{"compound": "Ta2Nb3Ru", "space_group": "Cmmm", "system": "(010) surface, 13.6 Å film", "method": "GGA-PBEsol", "workfunction [eV]": 4.49}
{"compound": "BaCaGe(100) surface", "space_group": "Pnma", "system": "4.2-Å-thick slab", "method": "SOGGA", "electron affinity χ [eV]": 2.11}
{"compound": "Na3Ba3AsSb2(10-10) surface", "space_group": "P-62m", "system": "21.6-Å-thick slab", "method": "r²SCAN", "electron affinity χ [eV]": 2.00}
{"compound": "BaLa4", "space_group": "I4/mmm", "method": "HSE", "remark": "doubtful: it includes the strain energy of another functional's geometry", "ΔHf [eV/atom]": 0.08}
{"compound": "double perovskite Y2CoMnO6(010) surface", "system": "8.3-Å-thick slab", "method": "HSE", "calculated band gap Eg [eV]": 0.00}
{"compound": "Cs2HgBr", "space_group": "Cmcm", "method": "r²SCAN", "lattice parameter along the a axis [angstrom]": 5.215, "cell parameter along the b axis [angstrom]": 29.86, "lattice constant c [angstrom]": 5.230, "mass density [g/cm3]": 4.456, "mean nearest-neighbor separation [angstrom]": 3.482, "shortest interatomic distance [angstrom]": 3.043}
{"compound": "AlInGa6As2Sb6", "space_group": "Cm", "method": "LDA", "remark": "doubtful: it includes the strain energy of another functional's geometry", "alloy formation enthalpy from the P3m1 parent compounds InGa3AsSb3 and AlGa3AsSb3 [meV/atom]": -0.520}
{"compound": "K2CdSbH(010) surface", "space_group": "P2_1/m", "system": "9.6-Å-thick slab", "method": "r²SCAN", "specific surface energy [J m-2]": 0.34}
{"compound": "K3Ag3As2", "space_group": "R-3m", "method": "GGA-PBEsol", "reciprocal of the direction-averaged inverse hole effective mass [m0]": 0.492, "Hill shear modulus [GPa]": 12.02, "Hill-averaged Young's modulus [GPa]": 31.36, "elastic modulus C11 [GPa]": 46.42, "elastic modulus C12 [GPa]": 13.66, "elastic modulus C13 [GPa]": 17.69}
{"compound": "pyrite-type GeN2", "space_group": "Pa-3", "system": "Br atom occupying a Ge lattice site, 1 out of 8", "method": "GGA-PBEsol", "substitution energy [eV]": 7.40}
{"compound": "Ti4CP2N(11-20) surface", "space_group": "P-3m1", "system": "7.8-Å-thick slab", "method": "HSEsol", "remark": "doubtful: it includes the strain energy of another functional's geometry", "specific surface energy [J m-2]": 2.45}
{"compound": "ZrPt2Se6", "space_group": "P-3m1", "method": "rev-vdW-DF2", "DOS within ~0.4 eV of EF [states/eV per atom]": 0.205}
{"compound": "CaZnTa2N2O4", "space_group": "I-42m", "method": "WC", "calculated band gap Eg [eV]": 0.77}
{"compound": "Tl2MnSnCl6(10-10) surface", "space_group": "R-3", "system": "8.6-Å-thick slab", "method": "HISS", "remark": "not the ground state", "net magnetization [μ_B/atom]": 0.50}
{"compound": "TaO2", "space_group": "P21/c", "method": "GGA-PBEsol", "ΔHf [eV/atom]": -2.68}
{"compound": "Hf5Co4Zn(110) surface", "space_group": "P4/mmm", "system": "6.7-Å-thick slab", "method": "HISS", "remark": "doubtful", "workfunction [eV]": 4.09}
{"compound": "CuZnAs", "space_group": "F-43m", "method": "r²SCAN", "ΔHf [eV/atom]": -0.07}
{"compound": "marcasite-type ruthenium dinitride(001) surface", "system": "4.0-Å-thick slab", "method": "WC", "specific surface energy [J m-2]": 2.03}
{"compound": "PtIn6", "space_group": "P4/mmm", "system": "neutral Pt monovacancy, 28-atom supercell, Pt-rich conditions", "method": "GGA-PBEsol", "defect formation energy [eV]": 1.33}
{"compound": "gallium selenide (GaSe)", "system": "Bi atom occupying a Se lattice site in a sheet, 1 out of 18", "method": "r²SCAN", "lattice parameter along the a axis [angstrom]": 3.785, "vertical height h between the lowest and highest atoms [angstrom]": 5.322, "doped-site bond distance d_avg, averaged over the 3 nearest neighbours [angstrom]": 2.754, "change in the in-plane area per atom [%]": 0.298}
{"compound": "GaAl3As4", "space_group": "P3m1", "system": "neutral Al vacancy (site 1 of 6), 64-atom cell", "method": "r²SCAN", "remark": "doubtful: the moment doesn't fit the electron count, so bands are partly filled on this k-mesh", "net μ_spin per cell [μB]": 1.22, "largest local magnetic moment (spin contribution) [μB]": 0.293}
{"compound": "Gd3ScCu16Ga4", "space_group": "P-43m", "method": "BEEF-vdW", "DOS within ~0.4 eV of EF [states/eV per atom]": 0.244, "near-EF spin polarization [%]": -5.09, "largest local magnetic moment (spin contribution) [μB]": 6.763}
{"compound": "Co4Cu3PtNi6", "space_group": "P1", "method": "GGA-PBEsol", "average bond length from Cu to its 12 closest atoms [angstrom]": 2.490}
{"compound": "RaCrS2", "system": "film with its surfaces parallel to the (001) planes, ~9 Å thick, indexed on the ordered crystal's axes, outermost S replaced by O", "method": "GGA-PBEsol", "workfunction [eV]": 1.63}